| Formula | Case | Functional | Remark | Bond dissociation energy at 0 K [eV] |
|---|---|---|---|---|
| IrCl + F channel of gas-phase IrFCl dissociation | - | ωB97M-V//ωB97X-D3(BJ) | not checked against measurements | 4.62 |
| SiHBr₂ + Cl channel of gas-phase SiHClBr₂ dissociation | - | ωB97M-V//ωB97X-D3(BJ) | not checked against measurements | 4.68 |
| gas-phase dissociation CF3CF=CHF → CHF=CF + CF3 | parent molecule: (Z)-1,2,3,3,3-pentafluoropropene | B2GP-PLYP-D3(BJ)//ωB97X-D3(BJ) | not checked against measurements | 4.62 |
| SiCl(OH)₂ + Cl channel of gas-phase SiCl₂(OH)₂ dissociation | - | CCSD(T)//ωB97X-D3(BJ) | not checked against measurements | 4.94 |
| Cl–F bond in gas-phase ClF | - | PBE0-D3(BJ)//ωB97X-D3(BJ) | not checked against measurements | 2.54 |
| the gas-phase dissociation Co(CO)(NO) → Co(CO) + NO | - | r2SCAN-D4//ωB97X-D3(BJ) | not checked against measurements | 2.60 |
| unimolecular gas-phase decomposition of B₂(OH)₄ to HOBB(OH)₂ + OH | parent molecule: tetrahydroxydiboron | r2SCAN-D4//ωB97X-D3(BJ) | not checked against measurements | 6.06 |
| the gas-phase dissociation GeMe2(CF3) → GeMe2 + CF3 | - | PBE0-D3(BJ)//ωB97X-D3(BJ) | not checked against measurements; a structure keeps a stray imaginary mode | 2.10 |
| the gas-phase dissociation TaO(NH2)3 → TaO(NH2)2 + NH2 | - | CCSD(T)//ωB97X-D3(BJ) | not checked against measurements | 4.42 |
| gas-phase dissociation Ge(OH)(OtBu) → Ge(OtBu) + OH | - | r2SCAN-D4//ωB97X-D3(BJ) | not checked against measurements | 4.42 |
| gas-phase dissociation Ir(Me-amd) → Ir + Me-amd | Me-amd: N,N'-dimethylacetamidinato | B2GP-PLYP-D3(BJ)//ωB97X-D3(BJ) | not checked against measurements; includes a large, rough spin-orbit shift | 3.29 |
| BCl(NCO) + Cl channel of gas-phase BCl₂(NCO) dissociation | - | r2SCAN-D4//ωB97X-D3(BJ) | not checked against measurements | 4.93 |
| gas-phase dissociation ZnMeBr → ZnMe + Br | - | PBE0-D3(BJ)//ωB97X-D3(BJ) | not checked against measurements | 4.09 |
| TiO + I channel of gas-phase TiOI dissociation | - | ωB97M-V//ωB97X-D3(BJ) | not checked against measurements | 3.29 |
| CF₃CO₂ + H channel of gas-phase CF₃COOH dissociation | parent molecule: trifluoroacetic acid | B2GP-PLYP-D3(BJ)//ωB97X-D3(BJ) | not checked against measurements | 4.68 |
| gas-phase dissociation LaMeCl2 → LaCl2 + CH3 | - | B2GP-PLYP-D3(BJ)//ωB97X-D3(BJ) | not checked against measurements | 2.65 |